First-principles data

Formula	Space group	System	Functional	Remark	Result
C	Fd-3m	Sn on C's site, neutral	r²SCAN	-	d_Sn–C (4 nearest C) 1.88 angstrom; harmonic tin–carbon stretch constant for the 4 closest carbon atoms 32.7 eV/Å²
4H-SiC	-	point defect Sn_Si, 4H, hex. Si lattice site, uncharged	HSE06	from a small supercell, whose images affect the defect strongly	d_Sn–C (3 nearest C) 2.07 angstrom; harmonic tin–carbon stretch constant for the 3 closest carbon atoms 13.5 eV/Å²; separation between tin and its 4th closest neighboring carbon atom 2.08 angstrom; bond-stretching force constant k between Sn and its 4th closest C atom 12.5 eV/Å²